{"compound": "Ba3Ag2As4", "space_group": "C2/m", "method": "r²SCAN+rVV10", "⟨q_Bader⟩(Ba) [e]": 1.33, "⟨q_Bader⟩(Ag) [e]": -0.20, "⟨q_Bader⟩(As) [e]": -0.90}
{"compound": "NbF4", "space_group": "I4/mmm", "method": "r²SCAN+rVV10", "atomic volume [Å³ per atom]": 13.1}
{"compound": "EuPb", "space_group": "P4/mmm", "method": "r2SCAN", "occupation n_6p per Pb atom": 2.6, "occupied Pb 6p band centre relative to EF [eV]": -1.82}
{"compound": "Ti3Pd", "space_group": "Pm-3n", "method": "r2SCAN", "Weiss temperature [K]": 94}